Computed values

[r2SCAN+rVV10 on r2SCAN geometries] β-Si3N4(0001) with 6.0 NH2 and 6.0 NH per nm², then modified (NH2 replaced by Cl: 0.7 per nm²), recoil ejection of Cl from the surface, kick along the outward normal to the Cl atom, which has 1 Cl-Si bond to the surface and lies 0.48 Å below the highest atom, 1.50 nm² cell at 0 K (remark: not checked against measurements): frozen-geometry removal energy E_rem of neutral Cl = 5.07 eV
[HSE06 (relaxed in HSE06)] one Cl atom replacing one O atom in amorphous In-Zn oxide (In:Zn atomic ratio 1:3), mean over sites, Fermi level at the conduction band minimum, against ½Cl2 and ½O2 (remark: a learned potential made the glass; not checked against measurements; the sites that gave a value needn't be typical; some sites trap no further electrons; some of its traps are shallow in r2SCAN, and may ionise in a larger cell): E_form, charge state -1 = 4.11 eV
[RPBE] lone Ru adatom on the Sn-alloyed Co(0001) surface, with Sn in 25% of top-layer sites (remark: the added element's arrangement is assumed): shortest distance to an Co atom at the most stable adsorption site = 2.41 Å, z_ad − z_top(clean) at the lowest-energy site = 0.98 Å, Bader partial charge at the energetically preferred site = -0.24 e, abs(m_s) of the adatom from Hirshfeld partitioning, lowest-energy adsorption site = 1.73 μB
[r2SCAN+rVV10] Si(100)-(2×1):Cl with one Cl per dimer atom, reaction Cl* + SiHCl3 → H* + SiCl4, 1.18 nm² cell (remark: this method missed its lab check on barriers): E_TS − E_IS, with the adsorbed state as initial state (IS) = 1.94 eV, E_TS − E(separated reactants) = 1.68 eV